Calculated properties

the gas-phase dissociative ionization e⁻ + SiH2(NMe2) → SiH(NMe2)⁺ + H + 2 e⁻ / ωB97M-V//ωB97X-D3(BJ) (remark: not checked against measurements) / thermochemical threshold Eth(0 K) 10.14 eV
amorphous SiO2 surface carrying 4.1 × 10¹⁴ OH/cm², band of the O-H stretch of weakly hydrogen-bonded OH bonded to Si (2 modes per cell) at the reacting site after the step O-H* + O-MoCl4* → (O)2MoCl3* + HCl (earlier: MoCl5 binds at O-H and loses Cl as HCl), 1.5 nm² per periodic cell / rev-vdW-DF2 (remark: such values missed their lab check in r2SCAN+rVV10; one small patch, and a learned potential made the glass; the product may have lower forms) / intensity-weighted ⟨ν̃_harm⟩ 3551 cm^-1